Computed values

formula, theory, remark, thermochemical threshold energy at 0 K [eV]
gas-phase dissociative ionization e⁻ + Zn(allyl)Me → Zn(allyl) + CH3⁺ + 2 e⁻, r²SCAN-D4//ωB97X-D3(BJ), not checked against measurements, 12.94
gas-phase dissociative electron attachment e⁻ + WOF4(NHMe2) → WOF3(NHMe2)⁻ + F, B2GP-PLYP-D3(BJ)//ωB97X-D3(BJ), not checked against measurements; a ground state's spin is unsure, 4.36